Calculated properties

| formula | case | functional | remark | CTL (+1/-1) referenced to the VBM of single-layer MoS2 [eV] | ε(+1/-1) below the CBM of monolayer MoS2 [eV] | (+1/-1) charge transition level above the VBM of amorphous Al2O3 [eV] | depth of the (+1/-1) defect level below the conduction band edge of amorphous Al2O3 [eV] |
|---|---|---|---|---|---|---|---|
| H_i near the a-Al2O3/1L-MoS2 interface | 0.4 Å on the monolayer MoS2 side of interface 1, bonded to 1 oxygen at charge +1 but to 1 sulfur at charge -1 | HSE06+D3(BJ) | one site in one model; one charge is only metastable; its depth differs with its charge; this method missed its lab check | 2.90 | -0.78 | 3.44 | 2.00 |